First-principles data

Calculations on V_O with H and F added, near the amorphous Al2O3/amorphous InGaZnO4 interface (0.4 Å into the amorphous Al2O3 from interface 2) with HISS (remark: one site in one model; shallow levels aren't counted) yield a charge state stable throughout the band gap of amorphous InGaZnO4 of 2 e. With DFT (r2SCAN), we obtain for H_i near the a-HfO2/a-InGaZnO4 interface (1.7 Å into the amorphous HfO2 from interface 1, bonded to 1 O at charge +1, bonded to 1 O at charge -1) (remark: one site in one model; shallow levels aren't counted) a charge state stable throughout the band gap of amorphous InGaZnO4 of 1 e. With hybrid DFT (HSE06), we obtain for C_O close to the interface of the a-SiO2/a-InGaZnO4 heterostructure, model no. 2 (2.0 Å into the amorphous InGaZnO4 from interface 1) (remark: one site in one model; shallow levels aren't counted; includes a wider rearrangement of the stack) a charge state stable throughout the band gap of amorphous InGaZnO4 of 4 e.